We ran DFT (r2SCAN) on Be on Si's site at the Si core of the 90° Shockley partial in SiC (F-43m) (Burgers vector 1/6⟨112⟩, line along ⟨110⟩, glide plane (111), core structure: glide set, with the double-period reconstruction, one defect per 12.3 Å of line) and found that its distance from Be to its nearest atom (in the bulk, charge -1) is 1.83 Å, its Löwdin charge of Be (in the bulk, charge -1) is 1.49 e and its Hirshfeld moment of Be (in the bulk, charge -1) is 0.05 μB.